{"compound": "Y2H3S", "space_group": "P4/nmm", "system": "(001) surface", "method": "r2SCAN+rVV10", "surface energy γ [J/m^2]": 0.55}
{"compound": "CrGa4", "space_group": "Im-3m", "system": "(211) surface, no spin", "method": "DFT-r2SCAN", "surface energy γ [J/m^2]": 1.71}
{"compound": "fluorite-type LuH2(331)", "method": "DFT-PBE", "surface energy γ [J/m^2]": 1.14}
{"compound": "hexagonal RbTa2AsS2(0001)", "space_group": "P63/mmc", "method": "r2SCAN+rVV10", "surface energy γ [J/m^2]": 0.49}
{"compound": "Sc2Hf4Si3", "space_group": "I4/mcm", "system": "(001) surface", "method": "DFT-r2SCAN", "surface energy γ [J/m^2]": 1.73}
{"compound": "CaRuSi", "space_group": "P4/nmm", "system": "(001) surface", "method": "DFT-PBE", "surface energy γ [J/m^2]": 0.41}
{"compound": "half-Heusler LaPtBi(100)", "method": "r2SCAN+rVV10", "surface energy γ [J/m^2]": 1.04}
{"compound": "orthorhombic Ac2Ir5B4(010)", "space_group": "Fmmm", "system": "another termination", "method": "DFT-PBE", "surface energy γ [J/m^2]": 1.52}
{"compound": "SrIr2Al2", "space_group": "I4/mmm", "system": "(001) surface, another cut", "method": "DFT-r2SCAN", "surface energy γ [J/m^2]": 1.40}
{"compound": "CsCl-type ThBi(111)", "method": "DFT-PBE", "surface energy γ [J/m^2]": 0.77}
{"compound": "cubic Ca6GaAsO2(100)", "space_group": "Fm-3m", "method": "DFT-r2SCAN", "surface energy γ [J/m^2]": 0.90}
{"compound": "orthorhombic Zr12P13Se11(001)", "space_group": "Pmm2", "method": "r2SCAN+rVV10", "surface energy γ [J/m^2]": 0.30}